Computed values

hybrid DFT (HSE06) gives the (100) facet of InAg₅Sr in I4̄m2 (3.6 Å thick layer) a calculated band gap of 0.00 eV.
vdW-DF-C09 predicts that CaBi2O4 in C2/m has a calculated band gap of 1.53 eV.
hybrid DFT (HSE06) gives Ag incorporated on the Ni sublattice (Ag_Ni) in Al₄Ni₂Mn in R3̄m (1 of 8 replaced) (remark: doubtful: it includes the strain energy of another functional's geometry) a substitution energy of 2.43 eV.
r2SCAN+rVV10 gives VCrRbCl₆ in P312 (remark: doubtful: it includes the strain energy of another functional's geometry) a formation energy of -1.82 eV/atom.
WC gives a slab cut parallel to the (110) plane of AlCr (thickness ≈ 11 Å) (remark: doubtful) a net magnetic moment of 0.22 μB/atom.
optB86b-vdW predicts that a slab cut parallel to the (100) plane of Mg₂BaGe₂ (~9 Å thick, outermost Mg replaced by Cd) has a work function of 3.52 eV.
PET-OMAD-S (machine-learned potential) predicts that ZnSnP₂ (zinc tin diphosphide) in Fdd2 has a volume of 22.3 Å³/atom.
WC predicts that BiRh₄P₃S₄ in R3 (remark: doubtful: it includes the strain energy of another functional's geometry) has a formation energy of -0.64 eV/atom.
SCAN+rVV10 predicts that Ga₁₆Al₈As₄BiSb₁₉ in P3m1 has a calculated gap between filled and empty levels of 0.000 eV.
DFT (LDA) predicts that S incorporated on the Te sublattice (S_Te) (site 2 of 4) in Mo₂WSe₂Te₄ in P3m1 (1 of 28 replaced) has a calculated widest gap near the Fermi level of 0.644 eV and a calculated gap between filled and empty levels of 0.644 eV.
HISS+SOC gives the (100) facet of Ga₂AsSb in P2₁ (11.4 Å thick layer) (remark: doubtful: it includes the strain energy of another functional's geometry) a surface energy of 0.10 J/m2.
OFR2 gives a neutral Zr vacancy defect (v_Zr) (17-fold site) in Sn₃Zr₅S in P6₃/mcm (36-atom simulation cell, with respect to the elemental phases) (remark: doubtful: it includes the strain energy of another functional's geometry) a formation energy of 2.33 eV.